Computed values

[r2SCAN] Cs2LiAlF6 [R-3m]: D_calc = 4.46 g/cc, energy above the lowest-energy combination of other phases = 20 meV per atom, cohesive energy = 4.62 eV/atom